DFT results

Compound  Space group  Theory  ε$_2$ at 0.5 eV excluding the intraband (Drude) term  ε$_2$ at 0.75 eV excluding the intraband (Drude) term  ε$_2$ at 1 eV excluding the intraband (Drude) term  ε$_2$ at 1.25 eV excluding the intraband (Drude) term  ε$_2$ at 1.5 eV excluding the intraband (Drude) term  ε$_2$ at 2 eV excluding the intraband (Drude) term
cubic AuCo$_2$Te$_4$  Fd-3m, #227  r²SCAN  1.2  23  28  17  17  15